PET-OMAD-S (machine-learned potential) gives Hf5Ru3 intermetallic in P4/mmm, tetragonal (using the Ti5Ru3 cell parameters) an elastic stiffness coefficient c44 of 146.8 GPa, a Poisson's ratio from the Hill-averaged bulk and shear moduli of 0.322, a longitudinal sound velocity vl (polycrystalline) of 5.503 km s⁻¹, an isotropic aggregate VS of 2.820 km s⁻¹ and a θD from the mean sound velocity of 384.9 K.
vdW-DF-C09 gives TaMoNiAl intermetallic in F-43m, cubic an elastic stiffness coefficient c44 of 83.94 GPa, a Poisson's ratio from the Hill-averaged bulk and shear moduli of 0.336, a longitudinal sound velocity vl (polycrystalline) of 5.499 km s⁻¹, an isotropic aggregate VS of 2.735 km s⁻¹ and a θD from the mean sound velocity of 374.4 K.
MACE-MPA-0 (machine-learned potential) gives Rh2RuAl4 in R3m an elastic stiffness coefficient c44 of 47.23 GPa, a Poisson's ratio from the Hill-averaged bulk and shear moduli of 0.299, a longitudinal sound velocity vl (polycrystalline) of 5.680 km s⁻¹, an isotropic aggregate VS of 3.043 km s⁻¹ and a θD from the mean sound velocity of 412.8 K.
PET-OMat-S (machine-learned potential) predicts that MnFe2Pt2Ni5 in P4mm has an elastic stiffness coefficient c44 of 101.6 GPa, a Poisson's ratio from the Hill-averaged bulk and shear moduli of 0.327, a longitudinal sound velocity vl (polycrystalline) of 4.929 km s⁻¹, an isotropic aggregate VS of 2.498 km s⁻¹ and a θD from the mean sound velocity of 360.8 K.
PET-OMat-S (machine-learned potential) gives CrMo7 intermetallic in P4/mmm, tetragonal an elastic stiffness coefficient c44 of 91.20 GPa, a Poisson's ratio from the Hill-averaged bulk and shear moduli of 0.307, a longitudinal sound velocity vl (polycrystalline) of 6.268 km s⁻¹, an isotropic aggregate VS of 3.310 km s⁻¹ and a θD from the mean sound velocity of 443.8 K.
MACE-MPA-0 (machine-learned potential) predicts that Ti4NiAu3 intermetallic in P4/mmm, tetragonal has an elastic stiffness coefficient c44 of 63.64 GPa, a Poisson's ratio from the Hill-averaged bulk and shear moduli of 0.386, a longitudinal sound velocity vl (polycrystalline) of 4.031 km s⁻¹, an isotropic aggregate VS of 1.740 km s⁻¹ and a θD from the mean sound velocity of 231.1 K.
PET-OMAD-S (machine-learned potential) gives Pb2Sn2SSe3 in P4mm, tetragonal an elastic stiffness coefficient c44 of 7.81 GPa, a Poisson's ratio from the Hill-averaged bulk and shear moduli of 0.309, a longitudinal sound velocity vl (polycrystalline) of 3.232 km s⁻¹, an isotropic aggregate VS of 1.700 km s⁻¹ and a θD from the mean sound velocity of 189.3 K.
MACE-MPA-0 (machine-learned potential) predicts that the cesium indium sulfide CsInS2 in R-3m, rhombohedral has an elastic stiffness coefficient c44 of 19.28 GPa, a Poisson's ratio from the Hill-averaged bulk and shear moduli of 0.303, a longitudinal sound velocity vl (polycrystalline) of 3.870 km s⁻¹, an isotropic aggregate VS of 2.056 km s⁻¹ and a θD from the mean sound velocity of 226.0 K.
MACE-MPA-0 (machine-learned potential) predicts that the lithium sodium silver oxide LiNa2AgO2 in I4/mmm, tetragonal has an elastic stiffness coefficient c44 of 16.34 GPa, a Poisson's ratio from the Hill-averaged bulk and shear moduli of 0.228, a longitudinal sound velocity vl (polycrystalline) of 4.695 km s⁻¹, an isotropic aggregate VS of 2.788 km s⁻¹ and a θD from the mean sound velocity of 367.8 K.
PET-OMat-S (machine-learned potential) gives Sc4CoAu2Ga in R-3m an elastic stiffness coefficient c44 of 25.98 GPa, a Poisson's ratio from the Hill-averaged bulk and shear moduli of 0.355, a longitudinal sound velocity vl (polycrystalline) of 4.188 km s⁻¹, an isotropic aggregate VS of 1.984 km s⁻¹ and a θD from the mean sound velocity of 250.9 K.
SevenNet-0 (machine-learned potential) predicts that BiOF in R-3m, rhombohedral (using the HoOF cell parameters) has an elastic stiffness coefficient c44 of 37.04 GPa, a Poisson's ratio from the Hill-averaged bulk and shear moduli of 0.432, a longitudinal sound velocity vl (polycrystalline) of 5.332 km s⁻¹, an isotropic aggregate VS of 1.840 km s⁻¹ and a θD from the mean sound velocity of 263.5 K.
MACE-MPA-0 (machine-learned potential) gives Na2ZrSO6 in R-3, rhombohedral an elastic stiffness coefficient c44 of 83.73 GPa, a Poisson's ratio from the Hill-averaged bulk and shear moduli of 0.278, a longitudinal sound velocity vl (polycrystalline) of 8.125 km s⁻¹, an isotropic aggregate VS of 4.508 km s⁻¹ and a θD from the mean sound velocity of 678.3 K.
PET-OMat-S (machine-learned potential) predicts that WAu4 in I4/m has an elastic stiffness coefficient c44 of 32.52 GPa, a Poisson's ratio from the Hill-averaged bulk and shear moduli of 0.448, a longitudinal sound velocity vl (polycrystalline) of 3.166 km s⁻¹, an isotropic aggregate VS of 0.974 km s⁻¹ and a θD from the mean sound velocity of 127.3 K.
GGA-PBEsol predicts that ordered Cs0.5K2.5As in P3m1, trigonal (using the CsK5P2 cell parameters) has an elastic stiffness coefficient c44 of 5.51 GPa, a Poisson's ratio from the Hill-averaged bulk and shear moduli of 0.318, a longitudinal sound velocity vl (polycrystalline) of 3.154 km s⁻¹, an isotropic aggregate VS of 1.631 km s⁻¹ and a θD from the mean sound velocity of 164.8 K.
PET-OMat-S (machine-learned potential) gives VNi8 intermetallic in I4/mmm, tetragonal an elastic stiffness coefficient c44 of 134.3 GPa, a Poisson's ratio from the Hill-averaged bulk and shear moduli of 0.303, a longitudinal sound velocity vl (polycrystalline) of 6.093 km s⁻¹, an isotropic aggregate VS of 3.239 km s⁻¹ and a θD from the mean sound velocity of 485.9 K.
SevenNet-l3i5 (machine-learned potential) gives Hf4Ru3Zn intermetallic in P4/mmm, tetragonal (using the Hf4Fe3Zn cell parameters) an elastic stiffness coefficient c44 of 52.74 GPa, a Poisson's ratio from the Hill-averaged bulk and shear moduli of 0.398, a longitudinal sound velocity vl (polycrystalline) of 4.505 km s⁻¹, an isotropic aggregate VS of 1.851 km s⁻¹ and a θD from the mean sound velocity of 246.7 K.
SevenNet-l3i5 (machine-learned potential) gives AlGaN2 in P-3m1 an elastic stiffness coefficient c44 of 98.69 GPa, a Poisson's ratio from the Hill-averaged bulk and shear moduli of 0.284, a longitudinal sound velocity vl (polycrystalline) of 8.436 km s⁻¹, an isotropic aggregate VS of 4.630 km s⁻¹ and a θD from the mean sound velocity of 736.9 K.
SevenNet-l3i5 (machine-learned potential) gives V2Ru intermetallic in P-3m1, trigonal an elastic stiffness coefficient c44 of 18.37 GPa, a Poisson's ratio from the Hill-averaged bulk and shear moduli of 0.410, a longitudinal sound velocity vl (polycrystalline) of 5.697 km s⁻¹, an isotropic aggregate VS of 2.221 km s⁻¹ and a θD from the mean sound velocity of 314.9 K.
MACE-MPA-0 (machine-learned potential) predicts that Mn7Ru intermetallic in I4/mmm, tetragonal (remark: not the ground state) has an elastic stiffness coefficient c44 of 115.6 GPa, a Poisson's ratio from the Hill-averaged bulk and shear moduli of 0.282, a longitudinal sound velocity vl (polycrystalline) of 5.221 km s⁻¹, an isotropic aggregate VS of 2.876 km s⁻¹ and a θD from the mean sound velocity of 420.8 K.
r²SCAN predicts that La2AgGa intermetallic in Fm-3m, cubic has an elastic stiffness coefficient c44 of 25.17 GPa, a Poisson's ratio from the Hill-averaged bulk and shear moduli of 0.340, a longitudinal sound velocity vl (polycrystalline) of 3.429 km s⁻¹, an isotropic aggregate VS of 1.690 km s⁻¹ and a θD from the mean sound velocity of 187.0 K.
MACE-MPA-0 (machine-learned potential) predicts that LaBiGeN2O2 in P3m1, trigonal has an elastic stiffness coefficient c44 of 10.16 GPa, a Poisson's ratio from the Hill-averaged bulk and shear moduli of 0.394, a longitudinal sound velocity vl (polycrystalline) of 4.446 km s⁻¹, an isotropic aggregate VS of 1.857 km s⁻¹ and a θD from the mean sound velocity of 238.8 K.
PET-MAD-S 1.6 (machine-learned potential) predicts that the yttrium scandium gold germanide YScAu2Ge2 in P3m1, trigonal has an elastic stiffness coefficient c44 of 54.44 GPa, a Poisson's ratio from the Hill-averaged bulk and shear moduli of 0.306, a longitudinal sound velocity vl (polycrystalline) of 4.088 km s⁻¹, an isotropic aggregate VS of 2.162 km s⁻¹ and a θD from the mean sound velocity of 266.1 K.
GGA-PBEsol gives the hafnium magnesium titanium phosphide HfMgTi2P2 in I4mm, tetragonal an elastic stiffness coefficient c44 of 71.69 GPa, a Poisson's ratio from the Hill-averaged bulk and shear moduli of 0.304, a longitudinal sound velocity vl (polycrystalline) of 5.792 km s⁻¹, an isotropic aggregate VS of 3.075 km s⁻¹ and a θD from the mean sound velocity of 406.9 K.
EAM (force field) predicts that FeCo9Ni2 intermetallic in P3m1, trigonal has an elastic stiffness coefficient c44 of 58.46 GPa, a Poisson's ratio from the Hill-averaged bulk and shear moduli of 0.339, a longitudinal sound velocity vl (polycrystalline) of 5.469 km s⁻¹, an isotropic aggregate VS of 2.699 km s⁻¹ and a θD from the mean sound velocity of 404.1 K.